First-principles data

According to r2SCAN+rVV10, hexagonal CdSe(112̄0) with a tetragonal Ba₄As₂O(001) overlayer has a work of separation of 0.941 J/m², a shortest distance across of 2.65 Å and an interface dipole of -2.51 eV. According to r2SCAN+rVV10, P63/mmc Zr(0001) on Pbcm PbO(100) (remark: this method failed a lab check: work of separation) has a work of separation of 1.00 J/m². According to r2SCAN+rVV10 with HSE06 band edges, cubic AlP(110) on top of rock-salt LiH(100) has a valence offset (film less substrate) of 1.03 eV and a conduction offset (film less substrate) of -0.669 eV. According to r2SCAN+rVV10 with HSE06 band edges, monolayer HfS2 on As(0001) (remark: this method failed a lab check: a barrier's change between two contacts, against spectra) has an electron barrier of 0.241 eV and a hole barrier of 1.81 eV. According to r2SCAN meta-GGA, orthorhombic FeCo₂Ge₃ (space group Cmmm) has a formation energy of -0.01 eV/atom. At the r2SCAN+rVV10 level, fcc Cu(111) with a tetragonal Ta₄N₅(001) overlayer, coincidence cell 2 shows a work of separation of 2.06 J/m², a shortest distance across of 2.09 Å and a contact potential of -2.07 eV. According to r2SCAN+rVV10, P-62m Pd2Si(10-10) on Cmcm InPO4(010) has a shortest distance across of 1.66 Å and an interface dipole of -1.95 eV. According to r2SCAN meta-GGA, orthorhombic Mg₃Sn₂O₇ (100) (space group Cmc2₁) has an ionization energy of 5.82 eV. At the r2SCAN+rVV10 with HSE06 band edges level, B2 HoRh(110) on a cubic NaCl(110) substrate (remark: this method failed a lab check: a barrier's change between two metals on one substrate; 4f levels left out) shows an electron barrier of 1.45 eV and a hole barrier of 5.24 eV. At the r2SCAN+rVV10 with HSE06 band edges level, P42/mnm CrO2(100) on Fm-3m CaS(100) (remark: this method failed a lab check: a barrier's change between two metals on one substrate) shows an electron barrier of 2.95 eV and a hole barrier of 0.447 eV. At the r2SCAN+rVV10 level, cubic CdS(110) with a tetragonal Co₂B(101) overlayer shows a shortest distance across of 2.02 Å and an interface dipole of -0.220 eV. At the r2SCAN meta-GGA level, cubic HfSb (space group P2₁3) shows a density of 11.29 g/cm³, an energy above competing phases of 12 meV/atom, a cohesive energy of 5.07 eV/atom and a states at Fermi level of 0.40 per eV per atom. According to r2SCAN+rVV10, cubic Ge(100) with an orthorhombic CaNb₂O₄(100) overlayer has a work of separation of 1.21 J/m², a shortest distance across of 2.71 Å and an interface dipole of -0.749 eV. At the r2SCAN with HSE06 band edges level, ZnSe(110) contacted by Ta (remark: this method failed a lab check: a barrier's change between two contacts on one III–V crystal; this method failed a lab check: a barrier's change between two nitrides or other such compounds on Si or Ge) shows an electron barrier of 0.673 eV and a hole barrier of 1.62 eV. According to r2SCAN+rVV10 with HSE06 band edges, P4/nmm LiOH(001) on F-43m LiZnN(110), fit 2 has a valence offset (film less substrate) of -3.77 eV and a conduction offset (film less substrate) of 0.521 eV. At the r2SCAN+rVV10 level, the Ca₂N–PdSe₂ monolayer interface (remark: the sheet didn't stay whole) shows a unrelaxed work of separation of 2.57 J/m², a spacing of 2.46 Å, a work function of the contact of 3.59 eV and a change of vacuum level on adding the sheet of 1.26 eV.